Computed values

At the DFT (r2SCAN) level, fluorine incorporated in place of oxygen in an amorphous InGaZnO₄ network quenched at 270 kelvin per picosecond (fluoride-type F with two In nearest neighbors (2.08, 2.21 Å), defect in the +1 state) (remark: a learned potential made the glass) shows a harmonic wavenumber of the highest localised defect vibration (host immobilised) of 414 cm^-1 and a Bader charge on that F atom of -0.79 e.

According to DFT (r2SCAN), O interstitial in amorphous In-Ga-Zn-O (In:Ga:Zn = 1:4:1) (charge -2, as an oxide ion, with O bonded to Ga at 1.91 Å, Ga at 1.92 Å, Zn at 2.04 Å, Ga at 2.08 Å) (remark: a learned potential made the glass) has a harmonic wavenumber of the highest localised defect vibration (host immobilised) of 641 cm^-1 and a Bader charge on that O atom of -1.35 e.

According to DFT (r2SCAN), F on O's site in amorphous Ga-Zn oxide (Ga:Zn = 1:1) (charge +1, as a fluoride ion, with F bonded to Ga at 1.90 Å, Ga at 1.93 Å) (remark: a learned potential made the glass) has a harmonic wavenumber of the highest localised defect vibration (host immobilised) of 453 cm^-1 and a Bader charge on that F atom of -0.78 e.

According to DFT (r2SCAN), F interstitial in amorphous In-Ga-Zn-O (In:Ga:Zn = 1:1:2) (q = -1, Ga–F–In bridging fluoride, 1.91 Å to Ga and 2.22 Å to In) (remark: a learned potential made the glass) has a harmonic wavenumber of the highest localised defect vibration (host immobilised) of 421 cm^-1 and a Bader charge on that F atom of -0.78 e.

At the DFT (r2SCAN) level, interstitial Cl in amorphous Ga-Zn oxide (Ga:Zn = 1:5) (charge -1, as a chloride ion, with Cl bonded to Zn at 2.35 Å, Zn at 2.47 Å) (remark: a learned potential made the glass) shows a harmonic wavenumber of the highest localised defect vibration (host immobilised) of 242 cm^-1 and a Bader charge on that Cl atom of -0.68 e.